Calculated properties

Calculations on InGaBi2S2 (Cm) (+1.12% shear strain between [001] and [010]) with HSEsol+SOC yield a calculated band-gap energy of 0.4 eV.

Calculations on NaBaAs (P4/nmm) with r²SCAN yield a calculated band-gap energy of 0.8 eV.